DFT results

| crystal | system | theory | remark | result |
|---|---|---|---|---|
| pristine (100) surface of TiN | reaction Ru(PhEt)(Et-chd) → Ru(PhEt)* + Et-chd* (Ru(PhEt)(Et-chd) = (1-ethyl-1,4-cyclohexadiene)(ethylbenzene)ruthenium) at a full inhibitor layer of ethanol (bound by EtOH → C2H5O* + ½ H2; 6.7 per nm²), 1.78 nm² cell, gas at 10 Pa | transition-state theory on rev-vdW-DF2//r2SCAN+rVV10 | not checked against measurements; a surface atom is drawn up, over an unknown barrier; from a constrained structure, not a true saddle; its electronic state is in doubt; the final products' energy is unknown; with estimated vibrations | log10 of the net rate per site in s⁻¹, ignoring competing reactions (150 °C) -77.9; log10 of the net rate per site in s⁻¹, ignoring competing reactions (250 °C) -63.3; log10 of the net rate per site in s⁻¹, ignoring competing reactions (350 °C) -53.3 |
| free-standing HfO2 slab (parent phase: monoclinic P21/c, orientation: (010), cation layers: 7) | bare | r2SCAN+rVV10 | not checked against measurements; the k-mesh can miss a band edge | ionisation energy (mean of both faces) 8.34 eV; electron affinity (mean of both faces) 3.99 eV; calculated band gap (counting any surface states) 4.35 eV |
| non-crystalline Al2O3 with 7.2 surface OH groups per square nanometer | reaction O-H* + Hf(OiPr)4 → O-Hf(OiPr)3* + iPrOH (Hf(OiPr)4 = tetraisopropoxohafnium), 2.22 nm² cell, gas at 10 Pa | transition-state theory on r2SCAN+rVV10 | this method missed its lab check on sticking probabilities; a higher saddle may lie on the way; an upper limit; no saddle was found; one patch of a glass that a learned potential made; the slab has a lower form | log10 of the reaction probability per collision (250 °C) 0.0 |
| oxygen vacancy near the a-Al2O3/a-In3GaZn2O8 interface | 1.3 Å into the amorphous Al2O3 from interface 1 | HSE | one site in one model; one charge is only metastable; a nearby site is lower; a lower state of another sort isn't counted; a lower structure may be missing; this method missed its lab check | transition level above valence band of amorphous In3GaZn2O8 (+2/+1) 3.48 eV; transition level above valence band of amorphous In3GaZn2O8 (+2/0) 3.09 eV |